PBEsol (partly with r²SCAN force constants) + T-matrix and Boltzmann transport gives W at a substitutional site (W_C) in carbon (No. 227) (charge q = 0, 2S = 2, n_def = 1×10²⁰ cm⁻³) (remark: the same calculation in r2SCAN missed its lab check; leaves out scattering by the defect's spin or reorientation; from a small supercell, whose images affect the defect strongly) a mean phonon-defect scattering rate (4 THz) of 1700 ns⁻¹, a mean phonon-defect scattering rate (6 THz) of 46 ns⁻¹, a mean phonon-defect scattering rate (8 THz) of 36 ns⁻¹, a mean phonon-defect scattering rate (12 THz) of 75 ns⁻¹, a mean phonon-defect scattering rate (16 THz) of 180 ns⁻¹ and a mean phonon-defect scattering rate (24 THz) of 120 ns⁻¹. r²SCAN + T-matrix and Boltzmann transport gives Sr substituting for Si (Sr_Si) in 4H-carborundum (4H, Si(k) site, q = -2, defect concentration 1×10²⁰ cm⁻³, free-carrier scattering neglected) (remark: this method missed its lab check on dopants that give free carriers; the defect's scattering is probably a little low) a mean phonon-defect scattering rate (2 THz) of 2.7 ns⁻¹, a mean phonon-defect scattering rate (3 THz) of 270 ns⁻¹, a mean phonon-defect scattering rate (4 THz) of 170 ns⁻¹, a mean phonon-defect scattering rate (6 THz) of 70 ns⁻¹, a mean phonon-defect scattering rate (8 THz) of 130 ns⁻¹ and a mean phonon-defect scattering rate (12 THz) of 110 ns⁻¹. HSE06 (partly with r²SCAN force constants) + T-matrix and Boltzmann transport gives N at a substitutional site (N_Ge) in diamond-cubic germanium ([defect] = 1×10²⁰ cm⁻³, q = -1, ignoring scattering from mobile carriers) (remark: the same calculation in r2SCAN missed its lab check on dopants that give free carriers; from a small supercell, whose images affect the defect strongly; the force constants are rough) a mean phonon-defect scattering rate (0.5 THz) of 0.055 ns⁻¹, a mean phonon-defect scattering rate (1 THz) of 0.95 ns⁻¹, a mean phonon-defect scattering rate (1.5 THz) of 5.7 ns⁻¹, a mean phonon-defect scattering rate (2 THz) of 25 ns⁻¹, a mean phonon-defect scattering rate (3 THz) of 39 ns⁻¹ and a mean phonon-defect scattering rate (4 THz) of 12 ns⁻¹. r²SCAN + T-matrix and Boltzmann transport predicts that Er substituting for Ga (Er_Ga) in zinc-blende gallium monoarsenide (No. 216) (charge state 0, 1×10²⁰ defects per cm³) (remark: this method missed its lab check) has a mean phonon-defect scattering rate (0.5 THz) of 0.16 ns⁻¹, a mean phonon-defect scattering rate (1 THz) of 6.2 ns⁻¹, a mean phonon-defect scattering rate (1.5 THz) of 190 ns⁻¹, a mean phonon-defect scattering rate (2 THz) of 96 ns⁻¹, a mean phonon-defect scattering rate (3 THz) of 52 ns⁻¹ and a mean phonon-defect scattering rate (4 THz) of 6.5 ns⁻¹. r²SCAN + T-matrix and Boltzmann transport predicts that a F interstitial (F_i) in IGZO (No. 160) (ordered cell, defect charge -1, defect density 1e20 cm⁻³, scattering by free carriers not included) (remark: this method missed its lab check on dopants that give free carriers; the defect's scattering is probably a little low; the real, disordered material conducts heat much less well) has a mean phonon-defect scattering rate (0.5 THz) of 0.028 ns⁻¹, a mean phonon-defect scattering rate (1 THz) of 0.45 ns⁻¹, a mean phonon-defect scattering rate (1.5 THz) of 2.5 ns⁻¹, a mean phonon-defect scattering rate (2 THz) of 15 ns⁻¹, a mean phonon-defect scattering rate (3 THz) of 43 ns⁻¹ and a mean phonon-defect scattering rate (4 THz) of 48 ns⁻¹. PBEsol (partly with r²SCAN force constants) + T-matrix and Boltzmann transport predicts that As substituting for N (As_N) in 2H-aluminium nitride (charge state 0, 1×10²⁰ defects per cm³) (remark: the same calculation in r2SCAN missed its lab check) has a mean phonon-defect scattering rate (2 THz) of 2.1 ns⁻¹, a mean phonon-defect scattering rate (3 THz) of 46 ns⁻¹, a mean phonon-defect scattering rate (4 THz) of 410 ns⁻¹, a mean phonon-defect scattering rate (6 THz) of 85 ns⁻¹, a mean phonon-defect scattering rate (8 THz) of 120 ns⁻¹ and a mean phonon-defect scattering rate (12 THz) of 120 ns⁻¹. r²SCAN + T-matrix and Boltzmann transport gives Fe substituting for Ga (Fe_Ga) in β-gallium sesquioxide (octahedral Ga site, charge +2, 3 unpaired electrons, no free-carrier scattering, 1e20 defects/cm³) (remark: this method missed its lab check on dopants that give free carriers; the defect's scattering is probably a little low; leaves out scattering by the defect's spin or reorientation; the change in the bonds probably reaches beyond the atoms calculated; the longest shear waves are probably too slow) a mean phonon-defect scattering rate (1 THz) of 0.51 ns⁻¹. PBEsol (partly with r²SCAN force constants) + T-matrix and Boltzmann transport gives Ta substituting for Zn (Ta_Zn) in wurtzite zinc monoxide (No. 186) ([defect] = 1×10²⁰ cm⁻³, q = +3, ignoring scattering from mobile carriers) (remark: the same calculation in r2SCAN missed its lab check on dopants that give free carriers; the defect's scattering is probably a little low) a mean phonon-defect scattering rate (1.5 THz) of 77 ns⁻¹, a mean phonon-defect scattering rate (2 THz) of 45 ns⁻¹, a mean phonon-defect scattering rate (3 THz) of 110 ns⁻¹ and a mean phonon-defect scattering rate (4 THz) of 100 ns⁻¹.